La2MgN2 in I4/mmm | r2SCAN | enthalpy of formation -1.2 eV per atom